First-principles data

transition-state theory on r2SCAN+rVV10 run on W (110), bare, MoF6 adsorbed on a full inhibitor layer of butylphosphonic acid (bound by BuPO3H2 → PC4H10O3* + ½ H2; 5.4 per nm²), 1.48 nm² surface unit cell, gas-phase pressure of 10 Pa (remark: not checked against measurements; each molecule is taken to wait as the bound ion; the adsorbed precursor is ionized, so this holds only at about one per cell; with estimated vibrations) finished: log10 of the equilibrium fractional coverage by the intact molecule, ignoring reactions (400 °C) = 0.0
transition-state theory on r2SCAN+rVV10 run on a-HfO2 (6.7 OH/nm²), ZrCl4 adsorbed on a full inhibitor layer of aniline (bound by aniline + OH* → C6H6N* + H2O; 4.2 per nm²), less one molecule per cell,, 1.19 nm² surface unit cell, gas-phase pressure of 10 Pa (remark: not checked against measurements; one patch of a glass that a learned potential made; with estimated vibrations) finished: log10 of the equilibrium fractional coverage by the intact molecule, ignoring reactions (250 °C) = 0.0